Relaxed structures from a DFT study of these cases:
- dicarbonyl(cyclopentadienyl)cobalt adsorbed on a full inhibitor layer of (dimethylamino)trimethylsilane (bound by SiMe3(NMe2) + H* → SiC3H9* + C2H7N; 2.8 per nm²) on amorphous SiO2 with 4.1 OH per nm²
- the reaction CoCp(CO)2 → Co(C5H5)(CO)* + CO (CoCp(CO)2 = dicarbonyl(cyclopentadienyl)cobalt) at a full inhibitor layer of (dimethylamino)trimethylsilane (bound by SiMe3(NMe2) + H* → SiC3H9* + C2H7N; 2.8 per nm²) on amorphous SiO2 with 4.1 OH per nm²
- the reaction O-H* + CoCp(CO)2 → O-Co(CO)2* + CpH (CoCp(CO)2 = dicarbonyl(cyclopentadienyl)cobalt) at a full inhibitor layer of (dimethylamino)trimethylsilane (bound by SiMe3(NMe2) + H* → SiC3H9* + C2H7N; 2.8 per nm²) on amorphous SiO2 with 4.1 OH per nm²
- the reaction O-[C3H9Si]* + CoCp(CO)2 → O-Co(CO)2* + [C3H9Si]C5H5 (CoCp(CO)2 = dicarbonyl(cyclopentadienyl)cobalt) at a full inhibitor layer of (dimethylamino)trimethylsilane (bound by SiMe3(NMe2) + H* → SiC3H9* + C2H7N; 2.8 per nm²) on amorphous SiO2 with 4.1 OH per nm²
- dicarbonyl(cyclopentadienyl)cobalt adsorbed on a full inhibitor layer of (dimethylamino)trimethylsilane (bound by SiMe3(NMe2) + H* → SiC3H9* + C2H7N; 2.8 per nm²), less one molecule per cell, on amorphous SiO2 with 4.1 OH per nm²
- the reaction O-H* + CoCp(CO)2 → O-Co(CO)2* + CpH (CoCp(CO)2 = dicarbonyl(cyclopentadienyl)cobalt) at a full inhibitor layer of (dimethylamino)trimethylsilane (bound by SiMe3(NMe2) + H* → SiC3H9* + C2H7N; 2.8 per nm²), less one molecule per cell, on amorphous SiO2 with 4.1 OH per nm²
- the reaction O-[C3H9Si]* + CoCp(CO)2 → O-Co(CO)2* + [C3H9Si]C5H5 (CoCp(CO)2 = dicarbonyl(cyclopentadienyl)cobalt) at a full inhibitor layer of (dimethylamino)trimethylsilane (bound by SiMe3(NMe2) + H* → SiC3H9* + C2H7N; 2.8 per nm²), less one molecule per cell, on amorphous SiO2 with 4.1 OH per nm²
- the reaction CoCp(CO)2 → Co(C5H5)(CO)* + CO (CoCp(CO)2 = dicarbonyl(cyclopentadienyl)cobalt) at a full inhibitor layer of (dimethylamino)trimethylsilane (bound by SiMe3(NMe2) + H* → SiC3H9* + C2H7N; 2.8 per nm²), less one molecule per cell, on amorphous SiO2 with 4.1 OH per nm²

They can include metastable forms and reference structures, such as a clean host or a free molecule. Learned potentials proposed many of the starting structures, and made any amorphous part.

A slab (C19CoH49O62Si33), relaxed in r2SCAN+rVV10 with the first 34 atoms held:
164
Lattice="12.0481 0 0 -0.1842 12.0409 0 0 0 30" pbc="T T F"
H 6.495 8.504 6
H 1.397 2.37 6.221
H 5.891 4.253 6.189
H 11.44 11.547 6.235
O 0.269 11.591 6.618
O 0.771 2.226 6.933
O 8.161 3.645 7.092
H 10.633 4.226 7.212
Si 6.606 3.958 7.436
Si 6.571 8.685 7.449
Si 0.771 0.764 7.654
O 7.192 10.182 7.744
H 2.94 4.14 7.884
Si 9.444 3.98 8.027
O 5.941 2.668 8.148
O 7.549 7.546 8.092
O 5.076 8.57 8.086
O 2.237 0.405 8.21
O 6.488 5.182 8.481
O 9.145 0.083 8.704
O 11.695 0.874 8.784
O 9.067 5.368 8.81
O 3.884 10.753 8.875
O 9.703 2.679 8.951
Si 7.654 6.183 8.968
Si 7.948 10.878 9.001
Si 3.326 0.06 9.346
Si 10.2 1.178 9.301
Si 4.285 9.267 9.312
O 8.806 9.659 9.647
O 2.968 8.441 9.835
O 6.863 11.426 10.101
O 5.329 9.28 10.562
O 2.308 11.819 10.685
Si 3.009 4.306 9.328
O 2.978 5.899 9.482
O 4.462 1.173 9.665
Si 5.351 2.527 9.652
O 4.383 3.765 9.98
O 1.818 3.572 10.145
O 7.305 6.437 10.521
Si 2.82 7.029 10.597
O 6.547 2.662 10.739
O 10.338 1.103 10.908
Si 9.242 9.488 11.208
O 1.375 6.776 11.312
O 11.763 3.278 11.528
O 10.728 9.998 11.534
O 4.114 7.042 11.596
O 9.053 3.202 11.717
Si 1.33 3.312 11.668
O 9.017 7.972 11.69
Si 7.134 11.478 11.72
Si 10.464 2.396 11.894
Si 7.607 2.487 11.94
Si 7.669 7.102 11.935
Si 4.966 8.405 11.914
Si 2.02 0.292 12.138
O 7.878 0.901 12.053
O 8.264 10.409 12.087
O 2.006 1.928 12.229
O 0.321 11.87 12.356
O 6.421 8.009 12.479
O 1.741 4.572 12.637
Si 1.167 6.099 12.792
Si 11.41 10.676 12.84
O 5.978 11.157 12.814
O 3.992 9.249 12.883
O 7.956 6.034 13.099
O 2.751 11.584 13.258
O 10.716 1.929 13.406
O 7.078 2.918 13.407
O 0.274 9.481 13.449
O 11.77 5.99 13.531
O 1.919 7.231 13.7
O 10.35 11.38 13.865
Si 3.395 10.273 13.978
Si 1.149 8.5 14.395
Si 10.22 0.834 14.483
H 4.355 3.16 14.502
Si 5.982 11.319 14.456
O 6.102 0.858 14.75
Si 7.256 1.981 14.734
H 5.04 4.775 14.699
Si 8.276 6.44 14.65
O 9.742 7.134 14.701
O 8.658 1.178 14.754
H 7.215 8.428 14.898
H 1.625 2.614 14.983
Si 11.218 6.567 14.98
O 2.364 9.434 14.952
O 4.568 10.73 14.966
H 1.076 11.688 15.053
C 4.508 3.974 15.218
H 3.554 6.673 15.247
O 7.213 7.519 15.224
O 7.171 10.575 15.248
O 0.114 7.832 15.433
H 3.526 4.348 15.505
O 8.346 5.158 15.59
H 7.741 4.399 15.655
H 0.395 3.595 15.786
O 10.957 1.042 15.881
C 1.14 2.814 15.943
O 6.98 2.919 16.017
H 9.657 9.034 16.127
C 1.191 11.831 16.128
O 11.243 5.483 16.157
H 10.304 10.672 16.206
C 3.571 6.867 16.306
H 2.255 11.954 16.332
Si 0.381 1.259 16.622
H 1.902 3.213 16.616
H 5.625 7.63 16.587
H 0.851 10.924 16.633
H 4.461 1.065 16.746
Si 5.473 3.344 16.679
C 9.605 9.98 16.666
Si 7.87 10.601 16.8
H 9.976 2.938 17.032
H 1.517 6.261 16.96
C 4.666 7.407 17.013
Co 3.048 8.726 17.136
H 8.704 0.966 17.212
C 2.485 6.66 17.212
C 4.614 1.886 17.448
C 7.997 0.239 17.601
H 6.997 0.673 17.572
H 6.471 5.41 17.643
H 8.721 6.828 17.59
H 8.612 3.83 17.679
Si 10.638 5.239 17.705
H 7.065 8.444 17.749
H 9.96 9.8 17.685
H 3.628 2.209 17.797
C 9.676 3.651 17.801
H 5.853 9.722 17.93
C 5.884 4.566 18.007
C 6.922 9.503 17.951
C 3.095 10.186 18.053
C 9.604 6.697 18.217
H 10.183 7.622 18.191
H 5.138 1.496 18.322
C 4.252 7.574 18.364
C 0.144 1.268 18.463
H 4.973 4.966 18.457
C 2.908 7.094 18.488
H 0.824 4.47 18.557
H 8.237 0.078 18.657
H 11.514 0.461 18.753
H 9.825 3.174 18.772
H 6.455 4.061 18.792
O 3.198 11.084 18.777
H 1.108 1.072 18.942
H 11.8 2.204 18.858
C 0.028 5.139 18.887
C 0.289 9.38 18.959
H 7.287 9.699 18.964
H 0.463 6.121 19.063
H 9.261 6.552 19.246
H 4.845 7.985 19.166
H 2.331 7.094 19.398
H 11.709 4.77 19.849
O 0.41 8.953 19.998

A slab (C19CoH49O62Si33, net moment 2 μB), relaxed in r2SCAN+rVV10 with the first 34 atoms held:
164
Lattice="12.0481 0 0 -0.1842 12.0409 0 0 0 30" pbc="T T F"
H 6.495 8.504 6
H 1.397 2.37 6.221
H 5.891 4.253 6.189
H 11.44 11.547 6.235
O 0.269 11.591 6.618
O 0.771 2.226 6.933
O 8.161 3.645 7.092
H 10.633 4.226 7.212
Si 6.606 3.958 7.436
Si 6.571 8.685 7.449
Si 0.771 0.764 7.654
O 7.192 10.182 7.744
H 2.94 4.14 7.884
Si 9.444 3.98 8.027
O 5.941 2.668 8.148
O 7.549 7.546 8.092
O 5.076 8.57 8.086
O 2.237 0.405 8.21
O 6.488 5.182 8.481
O 9.145 0.083 8.704
O 11.695 0.874 8.784
O 9.067 5.368 8.81
O 3.884 10.753 8.875
O 9.703 2.679 8.951
Si 7.654 6.183 8.968
Si 7.948 10.878 9.001
Si 3.326 0.06 9.346
Si 10.2 1.178 9.301
Si 4.285 9.267 9.312
O 8.806 9.659 9.647
O 2.968 8.441 9.835
O 6.863 11.426 10.101
O 5.329 9.28 10.562
O 2.308 11.819 10.685
Si 3.008 4.309 9.328
O 2.978 5.901 9.485
O 4.462 1.172 9.665
Si 5.349 2.526 9.651
O 4.381 3.764 9.98
O 1.813 3.578 10.141
O 7.309 6.452 10.519
Si 2.821 7.03 10.601
O 6.545 2.654 10.737
O 10.346 1.113 10.908
Si 9.245 9.496 11.205
O 1.379 6.772 11.324
O 11.758 3.295 11.53
O 10.722 10.043 11.505
O 4.122 7.041 11.593
O 9.045 3.204 11.721
Si 1.326 3.32 11.665
O 9.037 7.978 11.69
Si 7.133 11.475 11.723
Si 10.462 2.407 11.894
Si 7.604 2.478 11.939
Si 7.69 7.106 11.934
Si 4.979 8.401 11.913
O 7.892 0.895 12.047
Si 2.036 0.3 12.14
O 8.253 10.396 12.089
O 2 1.935 12.221
O 0.35 11.855 12.395
O 6.432 7.997 12.496
O 1.75 4.571 12.639
Si 1.179 6.096 12.809
Si 11.399 10.678 12.834
O 5.985 11.169 12.831
O 4.011 9.256 12.875
O 8.001 6.021 13.072
O 2.807 11.624 13.244
O 10.716 1.941 13.407
O 7.055 2.892 13.404
O 0.197 9.433 13.434
O 11.797 5.974 13.579
O 1.932 7.24 13.699
O 10.338 11.391 13.852
Si 3.403 10.286 13.959
H 4.382 3.326 14.443
Si 1.141 8.511 14.374
Si 10.222 0.843 14.48
Si 5.986 11.306 14.477
Si 8.334 6.316 14.643
Si 7.249 1.974 14.741
H 5.074 4.936 14.685
O 9.755 7.101 14.735
O 6.105 0.842 14.792
O 8.661 1.184 14.767
H 7 8.095 14.934
O 2.322 9.489 14.878
H 1.621 2.632 14.982
Si 11.248 6.565 15.026
O 4.572 10.703 14.976
H 1.188 11.727 15.09
C 4.542 4.119 15.18
O 7.175 7.23 15.323
O 7.165 10.55 15.271
O 8.551 4.959 15.449
H 3.562 4.49 15.483
H 3.299 6.913 15.488
O 0.146 7.837 15.453
H 7.874 4.291 15.662
H 0.41 3.614 15.812
O 10.98 1.035 15.872
C 1.152 2.827 15.951
O 6.978 2.933 16.01
H 9.679 9.015 16.103
H 10.318 10.656 16.123
O 11.292 5.514 16.236
C 1.226 11.849 16.171
H 2.276 11.949 16.451
Si 0.391 1.274 16.628
H 1.927 3.214 16.616
Si 5.498 3.475 16.64
C 3.419 6.996 16.555
C 9.644 9.97 16.626
H 0.841 10.932 16.622
H 5.272 8.194 16.703
H 4.381 1.259 16.777
Si 7.903 10.568 16.797
H 10.021 2.936 17.031
H 8.693 0.94 17.235
C 4.471 7.684 17.202
H 1.695 5.842 17.332
H 6.5 5.596 17.449
C 4.609 2.07 17.47
C 2.598 6.395 17.533
H 8.652 6.784 17.49
C 7.993 0.2 17.613
H 6.986 0.618 17.562
H 10.033 9.811 17.636
H 8.628 3.774 17.681
Si 10.603 5.253 17.744
H 7.048 8.387 17.692
C 9.697 3.628 17.809
Co 2.631 8.73 17.756
H 3.665 2.434 17.886
C 5.976 4.747 17.892
C 7.037 9.434 17.985
C 9.476 6.662 18.191
H 6.009 9.745 18.174
H 5.182 1.657 18.303
H 10.016 7.607 18.257
C 3.296 10.315 18.346
H 5.085 5.137 18.387
C 0.941 8.882 18.381
C 0.145 1.286 18.47
C 4.277 7.549 18.603
H 8.215 0.044 18.673
H 6.617 4.301 18.657
H 11.521 0.476 18.766
H 9.85 3.142 18.775
H 0.693 4.47 18.808
C 3.103 6.773 18.806
H 11.796 2.219 18.864
H 7.582 9.514 18.932
O 3.705 11.228 18.906
H 1.11 1.102 18.951
C 11.957 5.197 19.029
O -0.018 9.023 18.996
H 0.376 6.17 19.18
H 9.04 6.464 19.176
H 4.915 7.946 19.377
H 2.688 6.498 19.764
H 11.498 4.904 19.978

A slab (C16CoH41O62Si32), relaxed in r2SCAN+rVV10 with the first 34 atoms held:
152
Lattice="12.0481 0 0 -0.1842 12.0409 0 0 0 32.5" pbc="T T F"
H 6.495 8.504 6
H 1.397 2.37 6.221
H 5.891 4.253 6.189
H 11.44 11.547 6.236
O 0.269 11.591 6.618
O 0.771 2.226 6.933
O 8.161 3.645 7.092
H 10.633 4.226 7.212
Si 6.606 3.958 7.436
Si 6.571 8.685 7.449
Si 0.771 0.764 7.654
O 7.192 10.182 7.744
H 2.94 4.14 7.884
Si 9.444 3.98 8.027
O 5.941 2.668 8.148
O 7.549 7.546 8.092
O 5.076 8.57 8.086
O 2.237 0.405 8.21
O 6.488 5.182 8.481
O 9.145 0.083 8.704
O 11.695 0.874 8.784
O 9.067 5.368 8.81
O 3.884 10.753 8.875
O 9.703 2.679 8.951
Si 7.654 6.183 8.968
Si 7.948 10.878 9.001
Si 3.326 0.06 9.347
Si 10.2 1.178 9.301
Si 4.285 9.267 9.312
O 8.806 9.659 9.647
O 2.968 8.441 9.835
O 6.863 11.426 10.101
O 5.329 9.28 10.562
O 2.308 11.819 10.685
Si 3.014 4.303 9.327
O 3.045 5.899 9.451
O 4.472 1.16 9.661
Si 5.357 2.515 9.658
O 4.373 3.739 9.991
O 1.795 3.623 10.151
O 7.282 6.457 10.512
Si 2.864 7.019 10.569
O 6.54 2.637 10.766
O 10.335 1.097 10.907
Si 9.212 9.477 11.212
O 1.419 6.777 11.26
O 10.69 10.016 11.501
O 11.736 3.271 11.553
O 4.142 7.037 11.584
Si 1.303 3.327 11.669
O 9.005 7.958 11.701
Si 7.113 11.471 11.721
O 9.04 3.182 11.751
Si 10.45 2.369 11.918
Si 7.665 7.08 11.939
Si 4.969 8.408 11.92
Si 7.6 2.458 11.972
Si 1.995 0.298 12.128
O 7.899 0.875 12.071
O 8.203 10.365 12.093
O 1.974 1.933 12.199
O 0.308 11.841 12.365
O 6.41 7.971 12.53
O 1.703 4.584 12.648
Si 1.176 6.132 12.734
Si 11.388 10.641 12.821
O 5.918 11.208 12.786
O 3.983 9.256 12.876
O 7.963 5.943 13.036
O 11.708 6.153 13.303
O 2.739 11.625 13.256
O 10.694 1.872 13.426
O 0.207 9.399 13.39
O 7.077 2.862 13.452
O 1.937 7.211 13.7
O 10.32 11.31 13.86
Si 3.347 10.287 13.955
Si 1.129 8.482 14.361
Si 5.931 11.31 14.433
Si 10.224 0.757 14.501
H 4.351 3.432 14.635
Si 8.318 6.169 14.611
H 5.234 4.959 14.748
O 9.68 7.048 14.691
O 6.096 0.835 14.818
O 8.675 1.128 14.83
Si 7.272 1.934 14.788
Si 11.211 6.555 14.824
H 6.651 7.616 14.803
H 1.9 1.691 14.901
O 2.265 9.504 14.884
O 4.517 10.73 14.957
H 0.937 3.149 15.197
O 7.118 10.505 15.151
C 4.655 4.229 15.319
O 7.083 6.934 15.331
O 8.694 4.81 15.392
O 0.088 7.78 15.386
C 1.452 2.314 15.679
H 8.033 4.159 15.714
H 3.745 4.725 15.663
O 11.35 5.293 15.827
O 11.037 0.878 15.865
H 10.519 4.792 15.873
O 7.057 2.897 16.072
H 2.274 2.725 16.269
H 9.28 8.591 16.356
H 9.967 10.213 16.404
H 3.74 7.075 16.506
H 1.275 11.215 16.643
Si 5.642 3.556 16.749
Si 0.29 1.358 16.771
Si 7.526 10.292 16.775
H 1.879 5.143 16.907
C 9.222 9.554 16.858
H 4.428 1.398 17.002
C 2.873 7.13 17.146
H 6.173 8.223 17.135
H 8.532 0.539 17.353
H 6.829 5.624 17.431
C 1.91 6.12 17.363
H 5.238 9.697 17.438
C 0.907 11.86 17.444
H 6.778 0.429 17.549
C 6.216 9.226 17.56
C 4.71 2.228 17.655
C 7.532 11.928 17.669
H 11.272 3.359 17.761
C 6.227 4.861 17.924
H 9.5 9.411 17.906
C 2.508 8.233 17.978
H 0.197 11.28 18.039
H 1.939 0.072 18.086
C 11.708 2.436 18.149
H 3.797 2.656 18.078
H 3.057 9.158 18.066
C 0.925 6.617 18.29
H 5.366 5.365 18.373
H 5.29 1.834 18.493
H 0.069 6.061 18.639
H 6.403 9.124 18.633
H 10.948 1.923 18.743
H 6.815 4.42 18.732
C 1.283 7.926 18.653
H 7.657 11.731 18.738
H 0.475 2.715 18.823
Co 2.818 6.587 19.162
H 0.758 8.572 19.339
C 2.867 5.048 19.91
C 4.039 7.245 20.173
O 2.903 3.999 20.387
O 4.865 7.682 20.844

A slab (C16CoH41O62Si32), relaxed in r2SCAN+rVV10 with the first 34 atoms held:
152
Lattice="12.0481 0 0 -0.1842 12.0409 0 0 0 32.5" pbc="T T F"
H 6.495 8.504 6
H 1.397 2.37 6.221
H 5.891 4.253 6.189
H 11.44 11.547 6.236
O 0.269 11.591 6.618
O 0.771 2.226 6.933
O 8.161 3.645 7.092
H 10.633 4.226 7.212
Si 6.606 3.958 7.436
Si 6.571 8.685 7.449
Si 0.771 0.764 7.654
O 7.192 10.182 7.744
H 2.94 4.14 7.884
Si 9.444 3.98 8.027
O 5.941 2.668 8.148
O 7.549 7.546 8.092
O 5.076 8.57 8.086
O 2.237 0.405 8.21
O 6.488 5.182 8.481
O 9.145 0.083 8.704
O 11.695 0.874 8.784
O 9.067 5.368 8.81
O 3.884 10.753 8.875
O 9.703 2.679 8.951
Si 7.654 6.183 8.968
Si 7.948 10.878 9.001
Si 3.326 0.06 9.347
Si 10.2 1.178 9.301
Si 4.285 9.267 9.312
O 8.806 9.659 9.647
O 2.968 8.441 9.835
O 6.863 11.426 10.101
O 5.329 9.28 10.562
O 2.308 11.819 10.685
Si 3.011 4.302 9.33
O 3.021 5.897 9.466
O 4.47 1.163 9.661
Si 5.357 2.517 9.658
O 4.376 3.745 9.988
O 1.8 3.61 10.156
O 7.283 6.457 10.512
Si 2.857 7.024 10.58
O 6.537 2.636 10.771
O 10.336 1.095 10.906
Si 9.219 9.472 11.206
O 1.418 6.795 11.29
O 10.706 9.997 11.475
O 11.737 3.274 11.554
O 4.141 7.039 11.587
O 9.042 3.181 11.743
Si 1.305 3.325 11.675
O 9.007 7.956 11.702
Si 7.119 11.467 11.719
Si 10.452 2.369 11.913
Si 7.665 7.079 11.94
Si 4.97 8.41 11.922
Si 7.603 2.456 11.972
Si 2.002 0.297 12.133
O 7.899 0.872 12.075
O 8.216 10.366 12.087
O 1.972 1.932 12.214
O 0.316 11.834 12.358
O 6.411 7.969 12.531
O 1.703 4.586 12.65
Si 1.178 6.133 12.757
Si 11.396 10.628 12.796
O 5.924 11.194 12.781
O 3.981 9.254 12.878
O 7.969 5.94 13.034
O 11.712 6.143 13.341
O 2.75 11.628 13.259
O 10.696 1.866 13.417
O 0.219 9.39 13.37
O 7.097 2.857 13.46
O 1.938 7.206 13.734
O 10.301 11.287 13.808
Si 3.356 10.29 13.962
Si 1.132 8.498 14.368
Si 5.948 11.297 14.428
Si 10.243 0.726 14.472
Si 8.328 6.143 14.61
H 4.386 3.488 14.699
O 9.671 7.051 14.698
O 6.119 0.823 14.807
O 8.705 1.117 14.841
Si 7.297 1.917 14.786
Si 11.208 6.582 14.85
H 5.223 5.032 14.914
H 6.614 7.537 14.858
O 2.27 9.514 14.891
O 4.537 10.72 14.957
H 0.69 3.272 15.095
O 7.148 10.503 15.133
H 1.941 2.059 15.418
C 4.675 4.244 15.435
O 8.729 4.778 15.369
O 7.076 6.853 15.355
O 0.087 7.811 15.399
H 8.062 4.138 15.699
O 11.128 0.779 15.795
H 3.754 4.677 15.831
C 1.185 2.7 15.882
O 11.362 5.372 15.908
H 10.563 4.825 15.958
H 9.529 8.918 16.011
O 7.088 2.867 16.08
H 2.51 6.67 16.306
H 1.7 3.419 16.524
H 10.096 10.51 16.524
C 9.383 9.712 16.741
Si 7.633 10.309 16.736
Si 5.678 3.481 16.802
Si 12.018 1.686 16.86
H 4.452 1.317 16.959
H 10.044 3.165 17.196
H 5.443 9.295 17.19
H 8.356 0.642 17.326
H 6.719 8.066 17.289
C 2.524 6.59 17.381
H 1.302 11.859 17.362
C 6.462 9.096 17.53
C 4.699 2.14 17.633
H 6.752 5.577 17.588
H 6.656 0.263 17.654
H 9.632 9.314 17.728
C 7.489 11.91 17.677
C 10.817 2.73 17.836
H 0.444 6.002 17.872
H 4.607 7.212 17.906
C 0.845 0.473 17.957
H 3.755 2.577 17.976
C 6.335 4.683 18.055
C 1.442 6.232 18.212
C 3.636 6.873 18.232
H 11.321 3.548 18.357
O 3.485 10.619 18.412
H 5.203 1.729 18.509
C 2.924 9.621 18.533
H -0.052 11.886 18.496
H 10.304 2.12 18.583
H 7.123 4.202 18.641
H 6.474 9.215 18.616
H 1.481 0.97 18.693
H 5.55 4.993 18.746
Co 2.1 8.131 18.734
H 7.732 11.702 18.724
C 0.631 8.899 19.17
O 11.694 9.403 19.489
C 1.9 6.243 19.58
C 3.257 6.617 19.591
H 1.292 6.025 20.444
H 3.886 6.736 20.459

A slab (C16CoH41O62Si32), relaxed in r2SCAN+rVV10 with the first 34 atoms held:
152
Lattice="12.0481 0 0 -0.1842 12.0409 0 0 0 32.5" pbc="T T F"
H 6.495 8.504 6
H 1.397 2.37 6.221
H 5.891 4.253 6.189
H 11.44 11.547 6.236
O 0.269 11.591 6.618
O 0.771 2.226 6.933
O 8.161 3.645 7.092
H 10.633 4.226 7.212
Si 6.606 3.958 7.436
Si 6.571 8.685 7.449
Si 0.771 0.764 7.654
O 7.192 10.182 7.744
H 2.94 4.14 7.884
Si 9.444 3.98 8.027
O 5.941 2.668 8.148
O 7.549 7.546 8.092
O 5.076 8.57 8.086
O 2.237 0.405 8.21
O 6.488 5.182 8.481
O 9.145 0.083 8.704
O 11.695 0.874 8.784
O 9.067 5.368 8.81
O 3.884 10.753 8.875
O 9.703 2.679 8.951
Si 7.654 6.183 8.968
Si 7.948 10.878 9.001
Si 3.326 0.06 9.347
Si 10.2 1.178 9.301
Si 4.285 9.267 9.312
O 8.806 9.659 9.647
O 2.968 8.441 9.835
O 6.863 11.426 10.101
O 5.329 9.28 10.562
O 2.308 11.819 10.685
Si 3.015 4.302 9.326
O 3.049 5.899 9.446
O 4.472 1.16 9.661
Si 5.356 2.515 9.656
O 4.374 3.739 9.991
O 1.797 3.621 10.151
O 7.286 6.452 10.515
Si 2.866 7.018 10.564
O 6.541 2.637 10.76
O 10.332 1.096 10.907
O 1.418 6.774 11.249
Si 9.207 9.477 11.214
O 11.735 3.27 11.545
O 10.687 10.01 11.508
O 4.141 7.036 11.582
O 9.039 3.186 11.742
Si 1.302 3.324 11.667
O 9.002 7.959 11.705
Si 7.111 11.475 11.72
Si 10.448 2.373 11.913
Si 7.665 7.076 11.944
Si 4.97 8.406 11.919
Si 7.599 2.462 11.967
Si 1.989 0.294 12.128
O 7.896 0.879 12.072
O 8.198 10.366 12.093
O 1.97 1.929 12.201
O 0.301 11.84 12.359
O 6.408 7.966 12.531
O 1.699 4.583 12.645
Si 1.173 6.132 12.722
Si 11.379 10.645 12.826
O 5.909 11.215 12.779
O 3.985 9.254 12.877
O 7.969 5.947 13.049
O 11.704 6.163 13.287
O 2.723 11.612 13.26
O 10.688 1.882 13.421
O 7.072 2.874 13.443
O 0.199 9.408 13.412
O 1.936 7.21 13.688
O 10.309 11.321 13.856
Si 3.345 10.28 13.957
Si 1.126 8.476 14.359
Si 5.921 11.325 14.425
Si 10.212 0.769 14.495
H 4.305 3.453 14.628
Si 8.327 6.166 14.626
H 5.239 4.953 14.719
O 9.692 7.04 14.708
O 6.081 0.851 14.803
O 8.663 1.142 14.822
Si 7.26 1.947 14.779
Si 11.219 6.54 14.819
H 6.629 7.581 14.801
O 2.275 9.481 14.89
H 1.923 1.771 14.951
O 4.513 10.737 14.955
O 7.115 10.532 15.142
H 0.865 3.171 15.212
C 4.641 4.247 15.301
O 7.093 6.934 15.344
O 8.703 4.806 15.404
O 0.112 7.75 15.393
C 1.416 2.37 15.712
H 8.037 4.162 15.728
H 3.755 4.778 15.655
O 11.391 5.258 15.791
O 11.023 0.894 15.858
H 10.555 4.776 15.901
O 7.039 2.907 16.065
H 2.191 2.838 16.322
H 9.316 8.645 16.344
H 9.975 10.281 16.347
H 1.278 11.224 16.536
Si 5.618 3.562 16.729
H 3.179 7.664 16.652
Si 0.28 1.347 16.771
H 1.588 5.471 16.758
C 9.249 9.618 16.825
Si 7.545 10.331 16.758
H 4.389 1.408 16.973
H 6.191 8.261 17.12
H 8.525 0.587 17.342
H 6.696 5.686 17.43
C 0.916 11.833 17.368
H 6.773 0.455 17.539
C 2.984 7.045 17.515
H 5.275 9.73 17.507
C 4.679 2.232 17.629
C 2.166 5.89 17.568
C 6.258 9.253 17.567
C 7.534 11.965 17.656
H 11.364 3.346 17.895
C 6.197 4.852 17.925
H 9.548 9.496 17.869
H 0.221 11.222 17.948
H 1.957 0.013 18.011
H 3.768 2.668 18.05
C 11.677 2.345 18.202
O 10.652 6.943 18.385
H 5.258 1.829 18.462
H 5.342 5.257 18.473
C 11.777 7.089 18.574
H 6.505 9.125 18.625
H 10.822 1.848 18.667
H 6.887 4.418 18.653
H 7.663 11.766 18.724
C 3.459 7.278 18.836
C 2.196 5.368 18.913
Co 1.405 7.296 18.872
H 0.396 2.456 18.973
H 4.083 8.104 19.14
H 1.654 4.502 19.259
C 2.999 6.219 19.692
C 1.156 8.771 19.707
O 0.984 9.759 20.272
H 3.203 6.124 20.747
